Sc37Si30S7 (C2/m, #12); r²SCAN; shear modulus 53 GPa; Young's modulus 132 GPa
TaW3Mo16N10 (Imm2); r²SCAN; shear modulus 106 GPa; Young's modulus 285 GPa
Pt2Si (diplatinum silicide) (I4/mmm, #139); r²SCAN; mean surface energy of the equilibrium shape 1.49 J/m²; share of the equilibrium shape on its main form of face 51 %; flatness of the equilibrium shape 1.06; elongation of the equilibrium shape 1; sphericity of the equilibrium shape 0.94; formation energy of a 5 nm particle -0.587 eV per atom
Li3FeN2 (Ibam), (011) surface; r²SCAN (remark: perhaps lowered by a distortion); surface energy 1.5 J/m2